When the O atom (of those within 4 Å) whose 1s level changes most at an O vacancy (charge +2) in amorphous In-Ga-Zn oxide (In:Ga:Zn = 2:1:2) is calculated with r²SCAN with a full core hole (remark: such values missed their lab check; a learned potential made the glass; some sites include a lasting rearrangement of the glass), the 1σ spread of the O K-edge absorption centroid over 31 sites is 0.23 eV, the centre of gravity of the oxygen K-edge absorption spectrum in the range 528–548 eV (broadened by 1 eV, calibrated to the experimental ZnO peak), mean for the 3 sites with 2 In and 1 Ga nearest neighbours is 538.55 eV, the O K-edge XAS centroid (528–548 eV, 1 eV broadening, calibrated to the measured ZnO peak, averaged over the 5 O sites bonded to 2 In, 1 Ga and 1 Zn) is 538.33 eV, the centre of gravity of the oxygen K-edge absorption spectrum in the range 528–548 eV (broadened by 1 eV, calibrated to the experimental ZnO peak), mean for the 3 sites with 2 In and 2 Zn nearest neighbours is 538.29 eV, the centre of gravity of the oxygen K-edge absorption spectrum in the range 528–548 eV (broadened by 1 eV, calibrated to the experimental ZnO peak), mean for the 3 sites with 3 In and 1 Zn nearest neighbours is 538.42 eV and the O K-edge XAS centroid (528–548 eV, 1 eV broadening, calibrated to the measured ZnO peak, averaged over the 4 O sites bonded to 1 In, 1 Ga and 1 Zn) is 538.51 eV. We ran HSE06 hybrid DFT on Cd on Nb's site in B-Nb2O5 (C2/c) and found that its maximum stable charge state, q<sub>max</sub> is 3 e and its minimum stable charge q<sub>min</sub> is -3 e. We ran rev-vdW-DF2 on the surface reaction SiH<sub>3</sub>CH<sub>3</sub>_ad → SiH<sub>2</sub>CH<sub>3</sub>_ad + H_ad on Si-terminated MoSi<sub>2</sub>(112) (tetragonal phase) in the presence of 8.1 coadsorbed Cl per nm² (A = 1.24 nm²) (remark: this method missed its lab check on clean surfaces' barriers; the surface itself rearranges; the layer has a lower arrangement that the search missed; the layer rearranges into a higher form than its reference, and a lower one may exist; may include a further rebuilding of the surface) and found that its activation energy (E<sub>a</sub>) relative to the adsorbed reactant state is 1.68 eV. We ran LAK on r²SCAN geometries on a Ga atom (bonded to 5 O; to 6 O without the defect; 2.85 Å from the defect) at an O vacancy holding two H (charge +2; as one H on metal and a hydroxyl; the missing O was bonded to 1 In and 2 Ga; nearest metals Ga at 1.8 Å, Ga at 1.9 Å, In at 2.3 Å, Ga at 3.1 Å and Ga at 3.3 Å) in amorphous In-Ga-O with In:Ga = 1:5 (remark: such values missed their lab check; a learned potential made the glass) and found that its ⁷¹Ga QCC (C_Q) is 30.9 MHz. We ran HISS on an N vacancy with added F near the interface of Si3N4 on Si(001) (2.1 Å into the amorphous Si3N4 from interface 1) (remark: one site in one model; a lower state of another sort isn't counted; includes a wider rearrangement of the stack; the defect moves or rebonds away from this site; not checked against measurements) and found that its binding energy relative to an isolated F atom with the Fermi level at the Si valence band maximum (positive = bound) is 7.31 eV and its fluorine binding energy referenced to the free atom for a Fermi level in the middle of the silicon band gap (positive when bound) is 8.01 eV. We ran harmonic transition-state theory on RPBE//rev-vdW-DF2 on the reaction Ru(cymene)(chd)* + O* → Ru(cyclo[CH2CHCHCHCHCH])(cymene)* + OH* on Ru(0001) precovered with 5.0 O per nm² (1.59 nm² cell, chd: 1,3-cyclohexadiene, cymene: p-cymene) (remark: may be too fast, as any rise to the separated fragments isn't counted) and found that its log10 of the forward rate constant in site⁻¹ s⁻¹ at 200 °C and unit coverages is 3.0, its log10 of the forward rate constant in site⁻¹ s⁻¹ at 300 °C and unit coverages is 4.8 and its log10 of the forward rate constant in site⁻¹ s⁻¹ at 400 °C and unit coverages is 6.1. We ran DD-PBE0 on HSE06 geometries on the magnesium–nitrogen complex (Mg<sub>Al</sub>–N<sub>O</sub>) in α-alumina (charge +3, spin 1/2, about C1 symmetry, nucleus: Mg with 5 O at 1.89 to 2.16 Å and 1 N at 2.11 Å, part of the defect, 2.11 Å from the atom with the most spin) and found that its ²⁵Mg quadrupolar coupling constant C<sub>Q</sub> is -14.8 MHz and its Voronoi atomic spin population ρ is 0.006 electrons. When a surface Cl atom (bonded to Mo of the adsorbate; 0.8 Å below the adsorbate-free surface's top heavy atom) beside reacted MoO2Cl2 (turned into Cl3MoO2 (with Cl from the slab, on Si)) on Si0.5Ge0.5(100)-(2×1), with one Cl on each dimer atom (coverage 0.82 per nm²) is calculated with r²SCAN on r²SCAN+rVV10 geometries (remark: one random arrangement of the alloy; other products may be lower; less sure, as electrons probably drifted into a level that the hole pulls down), the Q<sub>Bader</sub> of Cl (final state, incl. core-hole charge) is 0.01 e.